First-principles data

At the HSE12 level, Pd5Au(1 0 0) surface (C2/m, monoclinic) (thickness t = 4.5 Å) shows a work function of 5.22 eV.
According to HSE, the (11-20) surface of HfV3C4 (R-3m) (7.5 Å film) has a work function of 3.84 eV.
According to r²SCAN, Ta3V2C5(1 0 0) surface (C2/m, monoclinic) (thickness t = 8.9 Å) has a work function of 4.19 eV.
According to HISS, the (100) surface of Ti4TaN4 (I4/m) (10.0 Å film) has a work function of 2.81 eV.
At the r2SCAN+D3(BJ) level, the (010) surface of Ca3YZr2N6 (C2/m) (15.1 Å film) shows a work function of 3.86 eV.
At the GGA-PBEsol level, Co3Ge2(10-11) surface (R-3m, rhombohedral) (thickness t = 12.5 Å) shows a work function of 4.57 eV.
At the HSE06+D3(BJ) level, a sheet of SnSb3Te6 (Cm) (1 layer) shows a work function of 4.92 eV.
At the HSE12s level, the (110) surface of WPd2Ag (P4/mmm) (3.9 Å film) shows a work function of 4.53 eV.
At the r²SCAN level, the (10-10) surface of MnCoGe (P-62m) (10.5 Å film) shows a work function of 4.24 eV.
According to GGA-PBEsol, ZrPd4Al3(10-10) surface (R-3m, rhombohedral) (thickness t = 6.3 Å) has a work function of 4.04 eV.
According to r²SCAN, Hf2Ni4ZnIn(10-10) surface (P-3m1, trigonal) (thickness t = 3.6 Å) has a work function of 3.81 eV.
According to r²SCAN, a (100) surface slab of WRh2Cu (t_film ≈ 8 Å, surface ∥ parent {110}_tet, Ag replacing the outermost Cu) has a work function of 4.87 eV.